Calculated properties

Hf2Sn (I4/mmm), (001) surface, 4.8 Å film by mBEEF → WF 3.5 eV
orthorhombic lanthanum palladium arsenide (La2PdAs) (Cmcm), (001) face, 4.4 Å thick film by HSEsol → WF 2.8 eV
tetragonal hafnium iron germanide (HfFe4Ge2) (P42/mnm), (100) face, 3.5 Å thick film by HSE → WF 4.3 eV
tetragonal Pt2NiCu3 intermetallic (I41/amd), (001) face, 5.5 Å thick film by optPBE-vdW → WF 5.4 eV
hexagonal scandium molybdenum arsenide (Sc6MoAs2) (P-62m), (10-10) face, 18.8 Å thick film by GGA-PBEsol → WF 2.9 eV
tetragonal magnesium nickel silicide (MgNiSi) (P4/nmm), (100) face, 7.7 Å thick film by r2SCAN+rVV10 → WF 4.4 eV
orthorhombic Ti6RuCu5 intermetallic (Cmm2), (010) face, 6.5 Å thick film by GGA-PBEsol → WF 4.3 eV
tetragonal indium selenide (In8Se) (I4/mmm), (110) face, 16.0 Å thick film by r²SCAN → WF 3.7 eV
tetragonal AgAl8 intermetallic (I4/mmm), (101) face, 10.9 Å thick film by r2SCAN+SOC → WF 4.3 eV
monoclinic Ag4CuAl3 intermetallic (P2/m), (110) face, 7.4 Å thick film by LDA → WF 4.7 eV
HfZrCSi (P4/mmm), (110) surface, 7.5 Å film by r2SCAN+SOC (remark: doubtful) → WF 4.7 eV
Ti2Ag5 (I4/mmm), (110) surface, 6.1 Å film by GGA-PBEsol → WF 4.2 eV
tetragonal ordered CoGa0.8Al0.2 (P4/mmm), (101) face, 11.1 Å thick film by r²SCAN (remark: doubtful) → WF 4.2 eV
Ba5Mg4Ga intermetallic, (110) thin film, ≈9-Å-thick layer, film plane {110} in the underlying cubic frame, outermost Ga exchanged for Ge by HSE → WF 2.5 eV
Mg2Rh (P-62m), (10-10) surface, 12.9 Å film by GGA-PBEsol → WF 3.7 eV
hexagonal CrRh5 intermetallic (P-62m), (10-10) face, 16.0 Å thick film by r²SCAN → WF 4.5 eV
gadolinium diboride, (11-20) thin film, t ≈ 8 Å, outermost Gd atoms replaced with Hf by GGA-PBEsol → WF 4.2 eV
orthorhombic aluminum manganese tungsten oxide (Al2MnWO8) (Cmmm), (100) face, 9.3 Å thick film by r²SCAN → WF 7.1 eV
HfFeGe (P4/nmm), (100) surface, 9.6 Å film by r²SCAN (remark: doubtful) → WF 4.4 eV
monoclinic Pt4AuSn intermetallic (P21/m), (001) face, 20.8 Å thick film by GGA-PBEsol → WF 5.1 eV
trigonal tantalum niobium carbide (Ta2NbC3) (P-3m1), (10-10) face, 8.2 Å thick film by MS1 → WF 4.1 eV
orthorhombic MoRu6Al5 intermetallic (Immm), (001) face, 12.7 Å thick film by r2SCAN+D3(BJ) → WF 4.7 eV
hexagonal yttrium nickel gallium silicide (Y3NiGa3Si2) (P-62m), (10-10) face, 17.6 Å thick film by MS-B86bl → WF 2.9 eV
LaRuSi2 (P21/m), (010) surface, 4.1 Å film by r2SCAN+SOC → WF 3.4 eV